## MnP-type nickel monosilicide (Pnma), (001) surface, thickness t = 8.4 Å
PBEsol results
work function: 4.59 eV
measured: NiSi (Pnma): work function 4.84 eV

## AlCoMnSi (F-43m)
PBE results
lowest optical phonon at the zone centre (negative if imaginary): 244.4 cm⁻¹